Computed values

Crystal; Space group; System; Theory; Mean atomic volume [A^3/atom]
RhNiCu3Al5; P4mm; +2% biaxial strain in the (100) plane; SevenNet-0 (machine-learned potential); 13.2